{"compound": "Cd2ZnSSe2", "space_group": "Pm", "system": "neutral Zn interstitial, 48-atom cell", "method": "HSE", "computed largest energy gap near the Fermi level [eV]": 1.017, "computed occupied-unoccupied gap [eV]": 1.017}
{"compound": "trigonal Hf2NiCu3Al2", "space_group": "P3m1, no. 156", "method": "MACE-MPA-0 (machine-learned potential)", "isotropic shear modulus μ (Hill approximation) [GPa]": 69.45, "Young's modulus E in the Hill approximation [GPa]": 179.3, "elastic tensor component C11 [GPa]": 236.3, "elastic tensor component C12 [GPa]": 102.4, "elastic tensor component C13 [GPa]": 87.63, "elastic tensor component C33 [GPa]": 257.6}
{"compound": "(110)-oriented monoclinic Bi3Te2Se2 surface", "space_group": "C2/m, no. 12", "system": "8.3 Å slab", "method": "GGA-PBEsol", "DOS within ~0.2 eV of EF [states/eV per atom]": 0.253}
{"compound": "monoclinic Ga2Al2AsSb3", "space_group": "Cm, no. 8", "method": "HSE", "computed energy band gap [eV]": 1.03}
{"compound": "Au2Sn2Sb", "space_group": "Cmc21", "method": "GGA-PBEsol", "Debye temperature from elastic wave velocities [K]": 126.1}
{"compound": "monoclinic Ga5AlN5As", "space_group": "Cm, no. 8", "system": "substitutional C on the N site (site 3 of 5), sublattice concentration 1/15", "method": "GGA-PBEsol", "DOS within ~0.4 eV of EF [states/eV per atom]": 0.027}
{"compound": "monoclinic La2YAg", "space_group": "C2/m, no. 12", "system": "neutral native Ag interstitial, pure-element reservoirs, 32-atom supercell", "method": "vdW-DF", "remark": "doubtful: it includes the strain energy of another functional's geometry", "E_f [eV]": 0.39}
{"compound": "tetragonal Sr2AgZn4Ga3", "space_group": "P-4m2, no. 115", "system": "neutral Ag-on-Ga antisite (5-fold site), pure-element reservoirs, 30-atom supercell", "method": "MACE-MPA-0 (machine-learned potential)", "E_f [eV]": 0.40}
{"compound": "rhombohedral Al7P2AsSb4", "space_group": "R3m, no. 160", "system": "substitutional Ge on the Sb site (site 1 of 4), sublattice concentration 1/16", "method": "HSE", "remark": "doubtful: it includes the strain energy of another functional's geometry", "energy of substitution [eV]": 0.91}
{"compound": "(101)-oriented tetragonal Sc5Ru4In surface", "space_group": "P4/mmm, no. 123", "system": "9.4 Å slab", "method": "HISS", "remark": "doubtful", "DOS within ~0.2 eV of EF [states/eV per atom]": 0.516}
{"compound": "monoclinic NiCuAl2", "space_group": "Cm, no. 8", "system": "neutral Ni-on-Al antisite (next to 9 Al and 3 Ni), 36-site supercell", "method": "HSE", "DOS within ~0.4 eV of EF [states/eV per atom]": 0.374}
{"compound": "CeAl2Ge2", "space_group": "P-3m1", "method": "HSE", "DOS within ~0.2 eV of EF [states/eV per atom]": 0.674, "near-EF spin polarization [%]": 66.69, "maximum site-projected spin moment [μB]": 1.040}